compound & symmetry & method & result \\
\hline
Sc2Ir2Ga3Ge & Cm, monoclinic & DFT (r2SCAN) & NN Ir–Ge separation 2.51 angstrom; NN Ir–Ga separation 2.53 angstrom; NN Sc–Ir separation 2.78 angstrom \\
Ir2O2F3 & C2/c, monoclinic & DFT (r2SCAN) & Bader partial charge averaged over Ir sites 1.81 e; Bader partial charge averaged over O sites -0.89 e; Bader partial charge averaged over F sites -0.62 e \\
Ba2V2O7 & C2/m, monoclinic & DFT (r2SCAN) & CBM effective mass 3.70 m_0 \\
SrAu3Al4 & P4/mmm, tetragonal & DFT (r2SCAN) & ε″ (interband, 3 eV) 13; ε″ (interband, 5 eV) 5.3 \\
La14YMg & Amm2, orthorhombic & DFT (r2SCAN) & worst-axis resistivity scaling figure of merit ρ0 × λ 40.8 ×10⁻¹⁶ Ω m²; transport spin polarization 3 % \\
ordered NaI0.8Cl0.2 & I4/mmm, tetragonal & hybrid DFT (HSE06) & computed energy gap 4.8 eV \\
TaW2Cr & F-43m, cubic & DFT (r2SCAN) & NN Ta–Cr separation 2.71 angstrom; NN Ta–W separation 2.71 angstrom; smallest tungsten–tungsten separation d_min 2.71 angstrom \\
C2H4N2O4 & P-1, triclinic & r2SCAN+rVV10 & CBM effective mass 14.00 m_0 \\
Sr2CaTe3 & P-3m1, trigonal & r2SCAN+rVV10 shifted to the HSE06 gap & refractive index extrapolated to infinite wavelength 2.35; ε_inf 5.54; index of refraction at 589 nm 2.52; birefringence in the long-wavelength limit 0.002; Δn(589 nm) 0.003; threshold energy for direct absorption of 1 per micrometer 3.31 eV \\
CsDyCdSe3 & Cmcm, orthorhombic & r2SCAN+rVV10 & conduction-band density-of-states effective mass 0.84 m_0; effective density of states for electrons at T = 300 K 1.9e+19 cm^-3; energy distance from the lowest conduction band to the next 0.12 eV; effective mass of holes 0.77 m_0; density of states effective mass of holes 1.2 m_0; effective valence band density of states (300 K) 3.1e+19 cm^-3 \\
Na4Pd3O8 & R-3m, rhombohedral & r2SCAN shifted to the HSE06 gap & refractive index extrapolated to infinite wavelength 2.30; ε_inf 5.30; index of refraction at 589 nm 2.46; birefringence in the long-wavelength limit 0.269; Δn(589 nm) 0.320; threshold energy for direct absorption of 1 per micrometer 2.69 eV \\
Hf2Cr3Si4 & P21/c & DFT (r2SCAN) & volume per atom 14 Å³/atom \\
CsTlBeF4 & P21/m & DFT (r2SCAN) & VB1–VB2 splitting 0.00 eV \\
Hf2N2S & P-3m1, trigonal & r2SCAN shifted to the HSE06 gap & index of refraction at 589 nm for light polarized perpendicular to the c-axis 2.85; real part of the refractive index for E ∥ c at 589 nm 2.86 \\
Zr2Be2Al & P4/mbm, tetragonal & DFT (r2SCAN) & Zr 4d orbital occupancy per atom 2.9; band center ε_4d − EF of occupied Zr states -1.77 eV; Al 3p orbital occupancy per atom 2.2; band center ε_3p − EF of occupied Al states -2.58 eV \\
Gd3ONSe2 & C2/m & r2SCAN shifted to the HSE06 gap & n (λ = 589 nm, E at 35° to c) 2.57; n(589 nm) at 42° from the a axis 2.63; b-axis refractive index at 589 nm 2.64 \\